DFT results

* Bi4Se3SCl4 (space group Pm): PET-OMat-S+D3(BJ) (machine-learned potential) (remark: doubtful: the cell and its end members may not have kept one structure) ΔE_mix vs. Pnma BiSCl and Pnma BiSeCl 3.585 meV/atom